Simulation summary

| Compound | Space group | System | Functional | Remark | Result |
|---|---|---|---|---|---|
| LiBC | P63/mmc | - | PBE+D3(BJ) | - | calculated minimum direct band gap 1.355 eV |
| TiAs (titanium arsenide) | No. 194 | - | PET-OMat-S (machine-learned potential) | - | average volume per atom 17.5 A^3/atom |
| Al2Co | No. 164 | - | PBE | - | mean density of states in a window of roughly ±0.2 eV centred on EF 0.586 states/eV per atom; electron spin polarization in an energy window around EF -5.74 %; max. atomic spin moment ms 0.512 μ_B |
| ZrSn4Se10 | No. 164 | in the unit cell of Sn4GeSe10 | PBE+D3(BJ) | doubtful: the gap is so narrow that the bands may be inverted | harmonic mean of the directional hole effective masses 0.442 m₀ |